Within PBE, tetragonal La3Ti2N3O4 (space group I-4m2, no. 119) (ε_biax = -4.5% in the (001) plane) is found to have an elastic strain energy of 54.28 meV/atom and a direction-averaged in-plane stress σip (positive for tension) of -14.77 GPa. Within SevenNet-0 (machine-learned potential), tetragonal PdAgCu2 (space group P4/mmm, no. 123) (ε_biax = +1.5% in the (001) plane) is found to have an elastic strain energy of 1.102 meV/atom and a direction-averaged in-plane stress σip (positive for tension) of 0.769 GPa.